DFT results

| crystal | space group | case | theory | mean radial shift ⟨Δr⟩ of the defect's first neighbours (negative if inward) [Å] | displacement d_max of the most displaced host atom [Å] |
|---|---|---|---|---|---|
| InGa₆AlSb₈ | P1 | neutral Sb vacancy (site 7 of 8), 32 atoms/cell | r²SCAN | -0.303 | 1.296 |
| Sr₃ZrAl₂O₉ | P3̄m1 | neutral Al vacancy, 45 atoms/cell | r²SCAN | 0.159 | 0.298 |